Calculated properties

Zr2Mg in I4/mmm, in the unit cell of Zr2Cd by DFT (PBEsol) → lowest optical phonon at the zone centre (negative if imaginary) 121.1 cm⁻¹, resistivity from phonons at 300 K (in the basal plane) 29.79 μΩ cm, resistivity from phonons at 300 K (along c) 46.70 μΩ cm, electron-phonon coupling constant λ 0.487, electrons' mean free path at 300 K 4.707 nm